Computed values

[r2SCAN-D4/SMD//B3LYP-D4 with 12 explicit outer waters] protolytic equilibrium [Mg(C2O4)(H2O)4] ⇌ [Mg(C2O4)(OH)(H2O)3]⁻ + H⁺ in aqueous medium, ligand, in any protonation state: oxalate (remark: the same calculation in ωB97M-V/SMD missed its lab check; the method's mean absolute error on like measurements is 2.6 log units): pK_a at 25 °C = 9.9